| Crystal | Space group | Case | Functional | Remark | Substitution energy [eV] |
|---|---|---|---|---|---|
| moncheite (PtTe2) | - | Zn(Pt) defect, 1 in 9 | PBEsol | - | 0.97 |
| Cr3Si | Pm-3n | As substituting for Cr, 1 in 24 | BEEF-vdW | doubtful: it includes the strain energy of another functional's geometry | 2.36 |